Simulation summary

We ran ωB97M-V/SMD//B3LYP-D4 on Ge–O bond rupture in GeH3-OH on reaction with HF in aqueous medium (with 3 extra explicit water molecules and 1 M etchant, via an associative route) (remark: this method missed its lab check) and found that its continuum solvation correction ΔΔG_solv to the free-energy barrier at 25 °C is -27.3 kJ mol⁻¹ and its thermal enthalpy component of the free energy barrier at 25 °C is -0.7 kJ mol⁻¹.